* TiPt5 in Cmmm, (100) surface plane, 5.8 Å thick layer: HISS (remark: doubtful: it includes the strain energy of another functional's geometry) surface energy per unit area 2.4 J m⁻²
* CdO (cadmium oxide) in I4/mcm, (100) surface plane, 7.6 Å thick layer: HSE CBM depth below vacuum 4.2 eV
* TaMnCo2 in Fm-3m: PBEsol+DMFT theoretical energy band gap 0.0 eV
* Cu4Mg2SiGeSe3S5 in Cm: MN12-SX theoretical energy band gap 1.8 eV